We ran r2SCAN+rVV10 on the (10-13) surface plane of PdXe35 (P-6m2, no. 187) (remark: perhaps lowered by a distortion) and found that its surface formation energy is 0.03 J/m2.
When Bi3YO6 (Fmm2, no. 42) is calculated with r²SCAN, the volume is 16.8 A^3/atom.
We ran r²SCAN on KSc2Ta7C9 (P4/mmm) (remark: the magnetic order is undecided) and found that its highest magnetic moment on any atom is 0.12 μ_B, its magnetization is 0.03 T and its absolute value of the spin polarization at EF is 17 %.
We ran r2SCAN+rVV10 on In2MgGeSb4 (I-42m, no. 121) and found that its density is 5.14 g/cc, its formation energy with respect to competing phases is 50 meV atom⁻¹ and its cohesive energy (E_coh) is 2.93 eV per atom.
When Ga6RbGe (P-3m1, no. 164) is calculated with r2SCAN+rVV10, the density is 4.68 g/cc, the cohesive energy (E_coh) is 2.96 eV per atom and the density of states at the Fermi level is 0.191 per eV per atom.
We ran r²SCAN on Pd3MgSb8 (R-3, no. 148) and found that its volume is 24.4 A^3/atom.
We ran r2SCAN+rVV10 on Rb7LiHf22Te48 (P1) and found that its heat of formation is -1.00 eV per atom.
We ran RPBE on the (111) surface plane of ZnPt8OsNi6 (I4/mmm, no. 139) and found that its hydrogen adsorption energy calculated with the RPBE functional is -0.41 eV, its ΔE_OH* (RPBE) is 0.12 eV and its RPBE ΔΔE_ads (H − OH) is -0.53 eV.